{"compound": "LiBiC2O6", "space_group": "#148", "method": "HSE06, on the structure from r²SCAN, of the electrons alone, at long wavelengths", "HSE06 birefringence": 0.322, "HSE06 refractive index": 1.869}
{"compound": "Cs3Ta(O2)4", "space_group": "I-42m", "method": "HSE06, on the structure from r²SCAN, of the electrons alone, at long wavelengths", "HSE06 birefringence": 0.018, "HSE06 refractive index": 1.631}
{"compound": "lithium vanadium oxide LiVO3", "space_group": "#161", "method": "HSE06, on the structure from r²SCAN, of the electrons alone, at long wavelengths", "HSE06 birefringence": 0.290, "HSE06 refractive index": 2.240}